* ScGe2(100) (Cmcm, #63), 7.7 Å slab: HISS work function φ 3.25 eV
* Nb3WCN3(11-20) (P3m1, #156), 4.4 Å slab: GGA-PBEsol work function φ 4.03 eV
* YIr4Ga6 (I-42m), (001) surface, 9.2 Å film: GGA-PBEsol work function φ 4.71 eV
* Th2Pd2In(100) (P4/mbm, #127), 11.7 Å slab: HSE03 work function φ 3.13 eV